First-principles data

Pd2Ni (space group I4/mmm), ferromagnetically ordered | r2SCAN | net magnetization 0.53 μ_B/atom
CsYMnCl6 (space group P-31c) | DD-r2SCANH | net magnetization 0.56 μ_B/atom
CoCuAuNi2 (space group P4mm), (001) in-plane biaxial strain of +0.8% | LDA | net magnetization 0.49 μ_B/atom
Ir4CoAl5 (space group P4/mmm), +2.4% biaxial strain in the (001) plane | LDA | net magnetization 0.00 μ_B/atom
L12 Ni3In, shear strain of +3% between the [001] and [110] directions | PBEsol | net magnetization 0.17 μ_B/atom
TiVCr2N4 (space group Pmmm), pressure: 4 GPa | HSE06 (remark: doubtful) | net magnetization 0.46 μ_B/atom
CrPt4Zn (space group P4/mmm) | PBEsol (remark: not the ground state) | net magnetization 0.06 μ_B/atom
FeCo3Pt3 (space group Cm) | HISS | net magnetization 1.52 μ_B/atom
MnSnGe (space group I4mm), AFM ↑↓↑↓ | LDA | net magnetization 0.00 μ_B/atom
AgNi (space group P4/mmm) | PBEsol | net magnetization 0.15 μ_B/atom
beta-Co, all spins aligned parallel | HSE06 | net magnetization 1.84 μ_B/atom; vs expt.: Co (fcc, Fm-3m): saturation moment per atom = 1.7 μB (approximate value)
MnGeO3 (space group C2/c), ferromagnetically ordered | B1WC | net magnetization 1.00 μ_B/atom
Fe5Pt2 (space group C2/m), on the lattice of Fe5Co2 | PBEsol | net magnetization 1.63 μ_B/atom
CrRhPd6 (space group P4/mmm) | LDA (remark: not the ground state; doubtful) | net magnetization 0.19 μ_B/atom
VZr2Pt2S10 (space group P-3m1) | HSE06+D3(BJ) | net magnetization 0.07 μ_B/atom
Mg2FeTaN4 (space group P2/m) | r2SCAN (remark: not the ground state) | net magnetization 0.00 μ_B/atom